Calculations on monoclinic CdHgZn2Te3Se in No. 6 with GAM yield a G_H of 15.39 GPa, a Hill-averaged Young's modulus of 39.86 GPa, a highest Gamma-point phonon wavenumber of the calculated cell of 161.2 cm^-1, a mixing energy relative to CdHgZn2Te4 and CdHgZn2Se4 in the Pm structure of -4.016 meV per atom, a ν_VRH of 0.295 and a v_L (polycrystal) of 3.067 km s⁻¹.
With PBEsol, we obtain for Cs2CdPb in Cmcm a G_H of 4.74 GPa, a Hill-averaged Young's modulus of 12.43 GPa and a ν_VRH of 0.311.
With HSE06, we obtain for Cu3Ta2O8 in P-1 (remark: not the ground state) a G_H of 59.81 GPa, a Hill-averaged Young's modulus of 154.0 GPa, a maximum atom-resolved spin moment of 0.765 μB, a ν_VRH of 0.288, a v_L (polycrystal) of 5.189 km s⁻¹ and a polycrystalline transverse sound velocity of 2.833 km s⁻¹.
Calculations on monoclinic Zr3MoC2N2 in No. 8 with SevenNet-l3i5 (machine-learned potential) yield a G_H of 111.7 GPa, a Hill-averaged Young's modulus of 289.9 GPa, a ν_VRH of 0.298, a v_L (polycrystal) of 7.350 km s⁻¹, a polycrystalline transverse sound velocity of 3.942 km s⁻¹ and a θ_D from the mean sound velocity of 569.6 K.
Calculations on orthorhombic Al2Se2Te in No. 71 with HISS yield a G_H of 38.81 GPa, a Hill-averaged Young's modulus of 95.28 GPa, a ν_VRH of 0.228, a v_L (polycrystal) of 4.790 km s⁻¹, a polycrystalline transverse sound velocity of 2.845 km s⁻¹ and a θ_D from the mean sound velocity of 327.4 K.
With PBEsol, we obtain for orthorhombic CsRb3Au4O4 (cesium rubidium gold oxide) in No. 44 a G_H of 11.68 GPa, a Hill-averaged Young's modulus of 30.79 GPa, a highest Gamma-point phonon wavenumber of the calculated cell of 548.1 cm^-1, a mixing energy relative to RbAuO and CsAuO in the I4/mmm structure of 4.297 meV per atom, a ν_VRH of 0.318 and a v_L (polycrystal) of 2.484 km s⁻¹.
Calculations on tetragonal Cu-Ir-In compound CuIrIn4 in No. 123 with PET-MAD-S 1.6 (machine-learned potential) yield a G_H of 27.87 GPa, a Hill-averaged Young's modulus of 75.67 GPa, a mixing energy relative to IrIn2 and CuIn2 in the Fm-3m structure of -17.19 meV per atom, a ν_VRH of 0.357, a v_L (polycrystal) of 3.667 km s⁻¹ and a polycrystalline transverse sound velocity of 1.727 km s⁻¹.
Calculations on trigonal Hf-Ta-Nb compound HfTaNb in No. 156 with PET-OMAD-S (machine-learned potential) yield a G_H of 29.99 GPa, a Hill-averaged Young's modulus of 83.69 GPa, a single-crystal elastic constant C11 of 172.1 GPa, a single-crystal elastic constant C12 of 129.6 GPa, a single-crystal elastic constant C13 of 103.9 GPa and a single-crystal elastic constant C33 of 180.7 GPa.
Calculations on trigonal Al5InAs6 (aluminum indium arsenide) in No. 157 with GFN1-xTB (tight binding) yield a G_H of 20.80 GPa, a Hill-averaged Young's modulus of 56.47 GPa, a mixing energy relative to InAs and AlAs in the P63mc structure of -151.4 meV per atom, a ν_VRH of 0.358, a hardness (Vickers, empirical estimate) of 3.140 GPa and a v_L (polycrystal) of 4.648 km s⁻¹.
With PET-OMat-S (machine-learned potential), we obtain for tetragonal InGa4P2As3 in No. 119 a G_H of 37.03 GPa, a Hill-averaged Young's modulus of 92.68 GPa, a single-crystal elastic constant C11 of 118.9 GPa, a single-crystal elastic constant C12 of 22.57 GPa, a single-crystal elastic constant C13 of 44.93 GPa and a single-crystal elastic constant C33 of 96.96 GPa.
Calculations on monoclinic TlHfS2Cl in No. 11 with MACE-MPA-0 (machine-learned potential) yield a G_H of 10.77 GPa, a Hill-averaged Young's modulus of 28.48 GPa, a ν_VRH of 0.322, a v_L (polycrystal) of 2.634 km s⁻¹, a polycrystalline transverse sound velocity of 1.349 km s⁻¹ and a θ_D from the mean sound velocity of 149.8 K.
Calculations on monoclinic Pd-Ag-Au compound Pd4Ag2Au in No. 5 with PET-OMAD-S (machine-learned potential) yield a G_H of 46.94 GPa, a Hill-averaged Young's modulus of 128.2 GPa, a highest Gamma-point phonon wavenumber of the calculated cell of 206.9 cm^-1, a mixing energy relative to Pd4Au3 and Pd4Ag3 in the Immm structure of -4.594 meV per atom, a ν_VRH of 0.366 and a v_L (polycrystal) of 4.150 km s⁻¹.